DFT results

Task: estimate the DFT (r2SCAN) result for La3Ga2 (I4/mmm).
Answer: frequency of the lowest Γ-point optical mode (negative values denote imaginary frequencies) 37.75 1/cm

Task: estimate the DFT (r2SCAN) result for CuAl (P6/mmm).
Answer: frequency of the lowest Γ-point optical mode (negative values denote imaginary frequencies) 81.29 1/cm

Q: What does DFT (r2SCAN) give for AlGa3PSb3 (Cm) (under biaxial strain of +1% in the (010) plane)?
A: The frequency of the lowest Γ-point optical mode (negative values denote imaginary frequencies) is 52.81 1/cm.

Task: estimate the DFT-LDA result for Sc2GeSe (R-3m) (+2.25% shear, axes [0001] and [1-100]).
Answer: frequency of the lowest Γ-point optical mode (negative values denote imaginary frequencies) 157.6 1/cm